formula & symmetry & system & functional & remark & result \\
\hline
ScRhPt2 & C2/m, #12 & - & r²SCAN+SOC & - & density of states within about 0.4 eV of the Fermi level 0.738 states/eV per atom \\
ScTiNi2 & P4/mmm, #123 & Pt atom occupying a Ni lattice site (PtNi), with 12.5% platinum & DFT-PBEsol & - & density of states within about 0.4 eV of the Fermi level 0.975 states/eV per atom \\
Mn5Si3-type Y5Si3 & - & Re atom occupying a Si lattice site (ReSi), 1 of 12 replaced & r²SCAN+SOC & - & density of states within about 0.4 eV of the Fermi level 0.581 states/eV per atom \\
ScCu9Ga2 & C2/m, #12 & - & DFT-PBEsol & - & density of states within about 0.4 eV of the Fermi level 0.468 states/eV per atom \\
HfZr3STe7 & P3m1, #156 & Lu atom occupying a Hf lattice site (LuHf), 1 of 4 replaced & SOGGA & - & density of states within about 0.4 eV of the Fermi level 0.288 states/eV per atom \\
Pt8Ag & I4/mmm, #139 & neutral Pt monovacancy (VPt) (next to 10 Pt), 27-atom host supercell & DFT-r2SCAN & - & density of states within about 0.4 eV of the Fermi level 1.129 states/eV per atom \\
Mg14InGa & P4/mmm, #123 & Al atom occupying a Ga lattice site (AlGa), 1 of 4 replaced & DFT-r2SCAN & doubtful & density of states within about 0.4 eV of the Fermi level 0.349 states/eV per atom \\
CoGa4Al & I4/mcm & - & SOGGA11 & - & density of states within about 0.4 eV of the Fermi level 0.394 states/eV per atom \\
Ti2FeCoSb2 & P-4m2, #115 & - & DFT-PBEsol & - & density of states within about 0.4 eV of the Fermi level 1.011 states/eV per atom; spin polarisation near the Fermi level -24.75 %; largest spin moment on one atom 0.791 μB \\
Ba3Sc2ZrO9 & P-3m1, #164 & Mg atom occupying a Sc lattice site (MgSc), with 25% magnesium & DFT-PBEsol & - & density of states within about 0.4 eV of the Fermi level 0.893 states/eV per atom \\
Sn3Ge2Si7 & Cm, #8 & - & r²SCAN+SOC & doubtful: the average over energy may be far from the value at the Fermi level itself, and can even change the other way & density of states within about 0.4 eV of the Fermi level 0.082 states/eV per atom \\
Mo2C & Pbcn & B substituting for C, 1 in 8 & DFT-r2SCAN & - & density of states within about 0.4 eV of the Fermi level 0.534 states/eV per atom \\
PtNiPb2O6 & R3 & V substituting for Pb (site 2 of 2), 1 in 6 & DFT-HSE06 & not the ground state & density of states within about 0.4 eV of the Fermi level 0.024 states/eV per atom; spin polarisation near the Fermi level -43.99 %; net spin moment of the cell 5 μB; largest spin moment on one atom 1.748 μB \\
Ga2Al3 & R-3m, #166 & neutral Al monovacancy (VAl) (next to 6 Al and 6 Ga), 65-atom host supercell & DFT-HSE06 & - & density of states within about 0.4 eV of the Fermi level 0.336 states/eV per atom \\
W2As3 & C2/m, #12 & Ni atom occupying a W lattice site (NiW) (6-fold site), 1 of 12 replaced & DFT-r2SCAN & - & density of states within about 0.4 eV of the Fermi level 0.363 states/eV per atom \\
Au5Cu7 & C2/m, #12 & neutral Au monovacancy (VAu) (next to 5 Au and 7 Cu), 36-atom host supercell & DFT-HSE06 & - & density of states within about 0.4 eV of the Fermi level 0.228 states/eV per atom \\
Y6VO12 & R-3 & neutral Y vacancy, 38-atom cell & r²SCAN+rVV10 & - & density of states within about 0.4 eV of the Fermi level 0.119 states/eV per atom; spin polarisation near the Fermi level -52.82 %; net spin moment of the cell 5 μB; largest spin moment on one atom 0.720 μB \\
YSi3 & I4/mmm, #139 & Mo atom occupying an Y lattice site (MoY) (site 2 of 2), with 25% molybdenum & optB88-vdW & - & density of states within about 0.4 eV of the Fermi level 0.410 states/eV per atom \\
Heusler HfNi2Al & - & Zr atom occupying a Hf lattice site (ZrHf), 1 of 8 replaced & r²SCAN+SOC & - & density of states within about 0.4 eV of the Fermi level 0.649 states/eV per atom \\
Sn2Te3S & Fmm2, #42 & - & rVV10 & - & density of states within about 0.4 eV of the Fermi level 0.336 states/eV per atom; shear modulus (Hill average) 7.26 GPa; Young's modulus (Hill average) 20.05 GPa; highest zone-centre vibration of the computed cell 268.6 cm⁻¹; energy of mixing from SnS2 and SnTe2 in the P42/nmc structure 18.38 meV/atom; Poisson's ratio (Hill average) 0.381 \\
In4Al2N3P3 & Cm & neutral In vacancy (next to 1 N and 3 P), 36-atom cell & DFT-r2SCAN & - & density of states within about 0.4 eV of the Fermi level 0.098 states/eV per atom \\
HfRh2Co & P4/mmm & neutral Co-on-Hf antisite, 32-atom cell & r²SCAN+rVV10 & - & density of states within about 0.4 eV of the Fermi level 0.661 states/eV per atom; spin polarisation near the Fermi level -40.77 %; net spin moment of the cell 23.31 μB; largest spin moment on one atom 2.296 μB \\
Y2AgNi3Ge4 & C222 & - & DFT-HSE06 & - & density of states within about 0.4 eV of the Fermi level 0.329 states/eV per atom \\
Ti2Sn & P63/mmc & Lu substituting for Ti (11-fold site), 25% Lu & r²SCAN+SOC & - & density of states within about 0.4 eV of the Fermi level 0.906 states/eV per atom \\